DFT results

Formula & Symmetry & Functional & Remark & Enthalpy of mixing ΔH$_{mix}$ from the C2/m end members Ba$_4$PI$_5$ and Ba$_4$PBr$_5$ [meV per atom] \\
\hline
Ba$_4$PI$_4$Br & C2/m & DFT-HSE06 & doubtful: it includes the strain energy of another functional's geometry & 11.01 \\